rev-vdW-DF2 run on SiCl₂CH₃* → CH₃* + SiCl₂* on Si-terminated NiSi₂(111) (remark: not checked against measurements) finished: reaction energy (each species adsorbed separately) = 0.19 eV
r²SCAN on r²SCAN+rVV10 geometries run on freestanding ZrO₂ membrane with (011) faces and 8 cation layers, derived from the polar oIII polymorph (Pca2_1), polar c axis, +3% in-plane biaxial strain, 1 OH⁻ on the P+ face and 1 H⁺ on the P− face per 40 Å² (remark: not checked against measurements; includes the effect of the field from its faces' net charge) finished: excess energy per surface area (mean of both faces, relative to the equally strained crystal and free H2O at 0 K) = 1.156 J/m², energy relative to the bulk monoclinic (P21/c) phase without strain and free H2O at 0 K = 461.1 meV per cation
RPBE//r²SCAN+rVV10 run on α-cristobalite SiO2(101) with 4.9 single silanols per nm², reaction Hf-O-H* + Zr(NMe2)4 → Hf-O-Zr(NMe2)3* + HNMe2 (next cycle's ligand exchange; following O-H* + HfCl4 → O-HfCl3* + HCl and then O-HfCl3* + H2O → O-HfCl2(OH)* + HCl and then O-HfCl2(OH)* + H2O → O-HfCl(OH)2* + HCl and then O-HfCl(OH)2* + H2O → O-Hf(OH)3* + HCl; the grafted Hf is bonded to one O and one OH of the surface), 1.63 nm² cell (remark: r2SCAN+rVV10 missed its lab check on barriers) finished: activation barrier (from the adsorbed state) = 0.13 eV, transition-state energy (relative to the separated reactants) = 0.25 eV, reverse barrier (from the adsorbed products) = 0.95 eV, overall barrier (largest rise from any state to a later one, desorption included) = 0.29 eV
r²SCAN+rVV10 run on antipolar orthorhombic ZrO₂ (Pbca) with 3.12% N substitution on the anion sublattice and 1.56% compensating vacancies on the O sublattice, unstrained Zr₃₂O₆₁N₂ supercell (remark: not checked against measurements) finished: energy relative to the polar Pca21 phase = -10.5 meV per formula unit